Calculated properties

With HSE06 on r²SCAN geometries, we obtain for a Zn atom (bonded to 4 O; 3.58 Å from the defect) at an O vacancy (charge +2; the missing O was bonded to 1 In, 1 Ga and 2 Zn; nearest metals Ga at 2.0 Å, Zn at 2.1 Å, Zn at 2.2 Å, In at 2.4 Å and Ga at 3.5 Å) in amorphous InGaZnO4 (remark: such values missed their lab check; a learned potential made the glass) a ⁶⁷Zn quadrupole coupling constant (C_Q) of 33.8 MHz.